With r²SCAN+U, we obtain for SrBiMnSbO6 [Pc, #7] a magnetic moment of 0.00 μB/atom.